- InAs (space group #216), compressive loading in the [110] direction, uniaxial stress state: r2SCAN meta-GGA (remark: past the first instability in r2SCAN) true stress in compression at 14% strain 14.0 GPa, true stress in compression at 16% strain 16.1 GPa, true stress in compression at 18% strain 17.2 GPa, true stress in compression at 19% strain 16.8 GPa, true stress in compression at 20% strain 14.7 GPa